DFT results

When CdHgZn2S4 [P1, no. 1] (Cm-type order, 54% pairs of dissimilar atoms) is calculated with Stillinger-Weber (force field), the energy relative to the Cm order with 46% unlike pairs is -9.336 meV/atom.